DFT results

Ga₅Al₃As₇Sb (space group Pm), beryllium atom occupying an aluminum lattice site (site 1 of 3), 1 out of 6 / DFT (PBEsol) / substitution energy E_sub 0.83 eV
Rb2SnZn2Te4 (space group C2/m), (010) surface, 8.9 Å film / DFT (PBEsol) / surface energy γ 0.29 J/m2
U₂Ir₂In (space group P4/mbm), tin atom occupying an indium lattice site, 1 out of 6 / DFT (PBEsol) / substitution energy E_sub -0.37 eV
Li3Tl (space group Fm-3m), Ge substituting for Tl, 1 in 8 / MS1 (remark: doubtful: it includes the strain energy of another functional's geometry) / substitution energy E_sub -0.04 eV
Mg4Rh5Zn (space group P4/mmm), (110) surface, 4.3 Å film / DFT (PBEsol) / surface energy γ 1.65 J/m2
Cs₄HBr₃ (space group Cmmm) / HSE06 hybrid DFT / calculated largest energy gap near the Fermi level 4.042 eV / calculated HOMO-LUMO gap 4.042 eV
Cd₅Zn₃S₆Te₂ (space group R3m) / PBE0 / calculated largest energy gap near the Fermi level 0.946 eV / calculated HOMO-LUMO gap 0.946 eV
Li₂BrI(010) surface (space group Cm), 4.3-Å-thick slab / r2SCAN+D3(BJ)-ATM / electron affinity χ 1.66 eV
Ag2In2SiS6 (space group Cc), Sb substituting for Si, 1 in 4 / DFT-LDA (remark: doubtful: it includes the strain energy of another functional's geometry) / substitution energy E_sub 3.19 eV
ScNbP(010) surface (space group Pnma), 7.1-Å-thick slab / vdW-DF3-opt1 (remark: doubtful: it includes the strain energy of another functional's geometry) / surface energy γ 2.30 J/m2
LuBiO₄ (space group C2/c) / SevenNet-l3i5 (machine-learned potential) / lowest q = 0 optical phonon frequency ν_opt (minus sign if imaginary) 79.98 cm⁻¹
Ti₁₀Al₃Sb₃ (space group P6̄2m), neutral antimony on the aluminum site, 32-atom supercell, referenced to the pure elements / HSE06 hybrid DFT (remark: doubtful: it includes the strain energy of another functional's geometry) / ΔEf -0.68 eV
Ag4GaSnSb2 (space group Pmm2) / TM (remark: doubtful: the cell isn't fully relaxed) / mean atomic volume 20.1 Å³/atom
TaNb₂C₃ (space group C2/m), phosphorus atom occupying a carbon lattice site (site 1 of 2), 1 out of 18 / r2SCAN meta-GGA / D(E) averaged from about 0.4 eV below to about 0.4 eV above EF 0.338 states/eV per atom
HfZr₂PtAu₂Al₃ (space group Amm2) / r2SCAN+rVV10 / D(E) averaged from about 0.4 eV below to about 0.4 eV above EF 0.361 states/eV per atom
Au3GaSn (space group P21/m), (010) surface, 4.2 Å film / r2SCAN meta-GGA / D(E) averaged from about 0.2 eV below to about 0.2 eV above EF 0.358 states/eV per atom
Ba₂TiMnSe₆ (space group P3̄m1) / TM / magnetization M 0.28 μB per atom
Ti₄P₃ (space group I4̄3d), selenium atom occupying a phosphorus lattice site, 1 out of 12 / PET-OMat-S (machine-learned potential) / substitution energy E_sub 0.76 eV
ThFe₄P₁₂ (space group Im3̄), neutral iron on the phosphorus site, 34-atom supercell, referenced to the pure elements / DFT (PBEsol) / ΔEf 3.09 eV
cubic Rb₃Bi(110) surface (space group Fm3̄m), 9.5-Å-thick slab / HSE06 hybrid DFT / surface energy γ 0.23 J/m2
Y3ZnGa3Ge2 (space group P-62m), (10-10) surface, 12.2 Å film / HISS / work function 2.97 eV
PtNi₃GeSi₃ (space group R3) / AM05 / D(E) averaged from about 0.4 eV below to about 0.4 eV above EF 0.402 states/eV per atom
La₂SbSe(112̄0) surface (space group R3̄m), 11.1-Å-thick slab / DFT (PBEsol) / surface energy γ 0.99 J/m2
TiNb₃S₆ (space group P6₃22), phosphorus atom occupying a sulfur lattice site, 1 out of 24 / r2SCAN meta-GGA (remark: doubtful: the run may have ended in a false, metastable or unconverged electronic or spin state) / substitution energy E_sub 1.07 eV
Ca₄LaSe₅(001) surface (space group I4/mmm), 14.8-Å-thick slab / HSE06 hybrid DFT / D(E) averaged from about 0.2 eV below to about 0.2 eV above EF 0.133 states/eV per atom
Sr₂FePbO₆ (space group P2₁/c), neutral iron on the lead site, 40-atom supercell, referenced to the pure elements / HSE06 hybrid DFT (remark: not the ground state; doubtful: it includes the strain energy of another functional's geometry) / ΔEf -1.57 eV
VMoGe₄ (space group Cmme) / DFT (PBEsol) / θD from elastic constants 528.6 K
LaPdAuGe₂(100) surface (space group P4/nmm), 8.8-Å-thick slab / HSE12 / D(E) averaged from about 0.2 eV below to about 0.2 eV above EF 0.486 states/eV per atom
Te₃SeO₈ (space group Pm) / rev-vdW-DF2 / median of the energy distribution of optical transitions 5.807 eV
Sc2CoSnO6 (space group R3), N substituting for O (site 1 of 2), 1 in 24 / r2SCAN meta-GGA / largest atomic spin magnetic moment 2.843 Bohr magnetons
In₈N₄P₂SbAs (space group Cm) / SOGGA11 (remark: doubtful: it includes the strain energy of another functional's geometry) / ΔHf 0.29 eV per atom
Mo₃Se₃I (space group R3̄), neutral native molybdenum interstitial, 28-atom supercell, referenced to the pure elements / r2SCAN meta-GGA / ΔEf 1.61 eV